{"formula": "4H-carborundum", "sg": "P63mc", "case": "pair made of phosphorus incorporated on the silicon sublattice and oxygen incorporated on the carbon sublattice, 4H polytype, charge +2, spin 1/2, on the hexagonal site of C and the quasi-cubic site of Si, about Cs symmetry, nucleus: C with 4 Si at 1.87 to 1.90 Å, 4.57 Å from the atom with the most spin, mean of 2 alike", "xc": "DD-PBE0 on HSE06 geometries", "isotropic ¹³C hyperfine coupling a [MHz]": 12.9, "axial ¹³C hyperfine coupling b (A∥ = a + 2b) [MHz]": 1.75, "net spin on the atom (in its Voronoi cell) [electrons]": 0.017}